* MgZrPdAg [F-43m]: PBEsol formation energy -0.41 eV/atom
* Na₄Hg₄TeSe₃ [Cm]: r2SCAN formation energy -0.68 eV/atom
* CdZn₃SeTe₃ [Pmm2], on the lattice of MgZn3SeTe3: PBEsol (remark: without LO-TO splitting) highest zone-center phonon frequency 207 cm-1
* TiCo₄Ga [F-43m]: LDA (remark: doubtful) formation energy -0.32 eV/atom
* ilmenite-type cadmium metastannate, +0.75% uniaxial strain along [11-20]: r2SCAN mean transverse strain -0.269 %
* CdMn₂NAs [Cmcm]: SOGGA density of states within about 0.2 eV of the Fermi level 0.499 states/eV per atom, largest spin moment on one atom 1.913 μB
* MgZnSSe [R3m]: PBEsol volume 22.5 Å³/atom
* YTaAs [I4/mmm]: PET-OMAD-S (machine-learned potential) formation energy -0.87 eV/atom
* La₂SbTe [R3m]: HSE06 theoretical band gap 0.00 eV
* Mn₄Pt₃Ni [P4/mmm], on the lattice of Mn4Co3Ni: r2SCAN net magnetic moment 2.22 μB/atom
* FrTl2NbS4 [I-42m], -0.8% uniaxial strain along [110]: PBEsol (remark: without LO-TO splitting) highest zone-center phonon frequency 420 cm-1
* HgGaAlS₃Se [P1], -1% biaxial strain in the (010) plane: PBEsol energy relative to the unstrained cell 1.108 meV/atom, mean in-plane stress, positive in tension -0.782 GPa
* HgTl2PbCl4 [C2/m], -3% biaxial strain in the (100) plane: AM05 theoretical smallest direct gap 2.387 eV
* TiGeO4 [I-4m2], -3.6% biaxial strain in the (110) plane: HISS theoretical band gap 4.84 eV
* BaRhCl6 [R-3m]: MS0 net magnetic moment 0.12 μB/atom
* NiCuTe [F-43m], at 10 GPa: PBEsol density of states within about 0.2 eV of the Fermi level 0.448 states/eV per atom, mean Fermi velocity 6.790 10⁵ m/s